First-principles data

We ran DFT-r2SCAN on Cd2SrO3 in Immm (fixed SrZn2O3 cell) and found that its calculated band gap Eg is 0.51 eV.